Simulation summary

We ran r²SCAN on ordered Cs0.2Rb0.8I [R-3m] and found that its V/N is 52.2 Å^3/atom. We ran HSE on Ag5F3Br2 [C2/m] and found that its calculated largest energy gap near the Fermi level is 1.460 eV and its calculated energy gap between occupied and unoccupied states is 1.460 eV.